Computed values

At the r²SCAN+rVV10 level, PdSiSe3 (C2/m) shows a static relative permittivity of 9.
At the r²SCAN+rVV10 level, InTeI (P21/c) shows a static relative permittivity of 10.
At the r2SCAN level, iridarsenite (IrAs₂) shows a static relative permittivity of 24.
At the HSE06 level, monoclinic F1 N1 Zr1 (P2₁/c) shows a static relative permittivity of 22.
According to r²SCAN+rVV10, trigonal C2 Na2 Pt1 (P3̄m1) has a static relative permittivity of 13.
At the r2SCAN level, hexagonal Ag1 P1 Sr1 (P6₃/mmc) shows a static relative permittivity of 21.
According to r2SCAN, trigonal Ca1 N2 Zn2 (P3̄m1) has a static relative permittivity of 21.
At the r2SCAN level, ZnNi(CN)4 (Cccm) shows a static relative permittivity of 4.
At the PBEsol level, NaAsS2 (C2/c) shows a static relative permittivity of 35.
At the r²SCAN+rVV10 level, triclinic Cl1 O7 Ta1 W1 (P1̄) shows a static relative permittivity of 28.
At the HSE06 level, α-Li₃BN₂ shows a static relative permittivity of 16.
At the r²SCAN+D4 level, BiAuO2 (C2/c) shows a static relative permittivity of 13.